Simulation summary

Compound, Symmetry, System, Functional, Remark, Result
CaF2, Fm-3m, "fluorite-type structure, in tension along [100], other stresses relaxed", r²SCAN, past the first instability in r2SCAN, transverse strain along [010] at 57.5% tensile strain 2.2 %; transverse strain along [010] at 60% tensile strain 2.9 %
the gas-phase reaction Al(OiPr)3 → Al(OH)(OiPr)2 + propene, -, -, transition-state theory on r2SCAN-D4//PBE0-D3(BJ), not checked against measurements, "common logarithm of the unimolecular rate coefficient in the high-pressure limit (s⁻¹), 200 °C -12.2; common logarithm of the unimolecular rate coefficient in the high-pressure limit (s⁻¹), 300 °C -7.5; common logarithm of the unimolecular rate coefficient in the high-pressure limit (s⁻¹), 400 °C -4.2"
a Si dangling bond (backed by three Si) with P in place of the Si near the interface of HfO2 on Si(001), -, "0.6 Å into the Si from interface 1, the upper (001) face of Si against HfO2", HSE06, one site in one model, "net spin moment of the cell at charge 0 0.00 μB; shortest bond length of the P atom, to Si, charge state 0 2.289 Å; atomic charge of P in the intrinsic atomic orbital basis, charge state 0 -0.29 e"
solid Zn2(C10H24N3O)2(Me)2 (C10H24N3O has SMILES CN(C)CC([O-])(CN(C)C)CN(C)C), -, 2 formula units per primitive cell of the P21/c molecular crystal, rev-vdW-DF2, -, closest approach of zinc and carbon atoms in different molecules 4.14 Å